## ordered Sn0.5Ge0.5N (I-42d, tetragonal)
r²SCAN results
average DOS within approximately ±0.2 eV of the Fermi level: 0.043 states/eV per atom

## TiNi3 (Pm-3m, cubic), in the TiIr3 lattice
PBEsol results
largest local magnetic moment (spin contribution): 0.000 Bohr magnetons

## NaLi3Cu4S4 (C2/m)
PET-OMat-S+D3(BJ) (machine-learned potential) results
remark: doubtful: it relaxed to a cell whose proportions differ from the given one's by over 8%
heat of formation: -0.78 eV per atom

## BaSrTiS4 (P2_1/m, monoclinic)
PBEsol results
modulus of rigidity (Hill average): 10.61 GPa
Young's modulus (Voigt–Reuss–Hill average): 28.91 GPa
VRH Poisson's ratio: 0.362
polycrystalline longitudinal elastic wave velocity v_l: 3.665 km/s
v_t (polycrystal): 1.702 km/s

## Sc4SeS5 (Pm)
PBEsol results
polycrystalline longitudinal elastic wave velocity v_l: 4.977 km/s
v_t (polycrystal): 2.837 km/s
θ_D from elastic constants: 336.7 K

## KLuO2 (P6_3/mmc, hexagonal)
PET-OMAD-S (machine-learned potential) results
modulus of rigidity (Hill average): 48.83 GPa
Young's modulus (Voigt–Reuss–Hill average): 115.8 GPa
stiffness matrix element C11: 157.1 GPa
stiffness matrix element C12: 73.04 GPa
stiffness matrix element C13: 9.58 GPa
stiffness matrix element C33: 95.38 GPa

## Sr2MgN6C6O6 (R-3)
r²SCAN results
harmonic mean of the directional hole effective masses: 2.865 m_e

## CaHe2HfF6 (Fm-3m, cubic)
r²SCAN results
static ε_r: 5.3

## Ca2Rh3 (Immm, orthorhombic)
WC results
magnetic moment: 0.14 μ_B/atom

## MgCu4Te2Se3 (P1)
AM05 results
remark: doubtful: it includes the strain energy of another functional's geometry
heat of formation: -0.20 eV per atom

## Pb2SnMgSe4 (Pm, monoclinic)
MACE-MPA-0 (machine-learned potential) results
heat of formation: -0.59 eV per atom

## YAlO3 (P3m1, trigonal), (0001) in-plane biaxial strain of -2%
GAM results
strain energy E_s: 10.57 meV/atom
average in-plane stress (σ_xx + σ_yy)/2 (tensile > 0): -6.403 GPa